Computed values

Task: estimate the rev-vdW-DF2 result for the formation of Al(CH$_{3}$)* and CH$_{3}$CH(CH$_{3}$)O* from Al(CH$_{3}$CH(CH$_{3}$)O)(CH$_{3}$)* on the Al-terminated γ-TiAl(110) slab (remark: this method puts whole depositions too far uphill).
Answer: reaction energy with each species adsorbed separately 0.19 eV

Task: estimate the rev-vdW-DF2//r²SCAN+rVV10 result for the reaction O-H* + HfCl4 → O-HfCl3* + HCl at a full inhibitor layer of trimethoxy(propyl)silane (bound by Si(nPr)(OMe)3 + H* → SiC5H13O2* + CH4O; 2.5 per nm²) on amorphous HfO2 with 6.7 OH per nm² (1.19 nm² cell) (remark: not checked against measurements; one patch of a glass that a learned potential made).
Answer: reaction energy from the separated reactants to the separated products 0.38 eV

Task: estimate the r²SCAN+rVV10//rev-vdW-DF2 result for the cyclo[CH(SiI)CHCHCHCH](a) → Cp(a) + SiI(a) step on a CoSi$_{2}$(111) slab with Si termination (remark: not checked against measurements).
Answer: reaction energy with each species adsorbed separately -0.34 eV

Task: estimate the rev-vdW-DF2 result for the CCHCCH$_{2}$O* + O* → CCHCCHO* + OH* step on the (10$\bar{1}$1) surface of Ru (remark: not checked against measurements).
Answer: reaction energy with each species adsorbed separately 0.19 eV

Task: estimate the ωB97M-V//r²SCAN+rVV10 result for the etch step (*Si)SiH2(OH) → *Si(OH) + SiH2(g) (SiH2 leaving) on Si(111) with a full layer of H, one on each top Si atom (1.15 nm^2 surface supercell) (remark: r2SCAN+rVV10 missed its lab check on desorption; a structure isn't fully relaxed).
Answer: ΔE$_{rxn}$ including desorption of the products 2.80 eV

Task: estimate the optB88-vdW//rev-vdW-DF2 result for AlHCl$_{2}$* → AlHCl* + Cl* on Al/Sc-terminated Al$_{3}$Sc(111) (remark: this method puts whole depositions too far uphill).
Answer: reaction energy with each species adsorbed separately -0.28 eV

Task: estimate the optB88-vdW//rev-vdW-DF2 result for the elementary step *CH$_{2}$NH$_{2}$ → *CH$_{2}$NH + *H over Sc/Si-terminated ScSi(010) (lattice parameters ordered c < a < b) (remark: not checked against measurements).
Answer: reaction energy with each species adsorbed separately -0.10 eV

Q: What does optB88-vdW//rev-vdW-DF2 give for *CHCHCHCHC → *CCHCHCHC + *H over Ir(211) (remark: not checked against measurements)?
A: The reaction energy with each species adsorbed separately is -0.19 eV.

Q: What does optB88-vdW//rev-vdW-DF2 give for the CHCHC(C)O* + O* → CCHC(C)O* + OH* step on the (321) surface of Mo (remark: not checked against measurements)?
A: The reaction energy with each species adsorbed separately is 0.44 eV.

Task: estimate the rev-vdW-DF2 result for the reaction SiH3* → SiH2* + H* on Mo/Si-terminated tetragonal MoSi2(110) (remark: not checked against measurements).
Answer: reaction energy with each species adsorbed separately -0.27 eV

Task: estimate the optB88-vdW//rev-vdW-DF2 result for the CH$_{3}$N(CH$_{3}$)CHO* + O* → CH$_{3}$N(CH$_{3}$)CO* + OH* step on the (111) surface of Cu (remark: not checked against measurements).
Answer: reaction energy with each species adsorbed separately -0.10 eV

Q: What does optB88-vdW//rev-vdW-DF2 give for the reaction CCO* → CO* + C* on Pt(111) (remark: not checked against measurements)?
A: The reaction energy with each species adsorbed separately is -0.56 eV.